{"compound": "Na4Li2CdBr8", "space_group": "I4/mmm", "method": "PBE+D3(BJ)", "remark": "doubtful: it includes the strain energy of another functional's geometry", "ΔEf [eV/atom]": -1.61}
{"compound": "Zn2SiGeAs4", "space_group": "I-4, #82", "method": "PET-OMAD-S+D3(BJ) (machine-learned potential)", "ΔEf [eV/atom]": -0.10}
{"compound": "Zr2GeSiO8", "space_group": "I-4, #82", "method": "r²SCAN", "computed largest eigenvalue gap in the neighborhood of the Fermi level [eV]": 4.537, "computed energy separation between the highest filled and lowest empty states [eV]": 4.537}
{"compound": "Sn3S2Se4", "space_group": "Cm, #8", "method": "PBE+D3(BJ)", "average interlayer spacing [Å]": 5.947}
{"compound": "vanadium-gallium (V3Ga)", "space_group": "Cmmm, #65", "method": "PBE", "ΔEf [eV/atom]": -0.08}
{"compound": "Co3NiAg4Cu8", "space_group": "P3m1", "method": "LDA", "computed bandgap [eV]": 0.00}
{"compound": "K5Cl3Br2(100) surface", "space_group": "C2/m, #12", "system": "thickness t = 6.6 Å", "method": "HSE06@PBE", "computed lowest direct band-gap energy E_dir [eV]": 4.436}
{"compound": "TiHfB4", "space_group": "Immm, #71", "method": "r²SCAN", "remark": "doubtful: it includes the strain energy of another functional's geometry", "ΔEf [eV/atom]": -1.07}